Computed values

formula & space group & functional & formation energy [eV per atom] \\
\hline
rubidium hexaiodotellurate(IV) (Rb$_2$TeI$_6$) & Fm-3m & LAK & -0.83 \\
CsPbI$_2$Br & Pnma & r2SCAN-L & -1.26 \\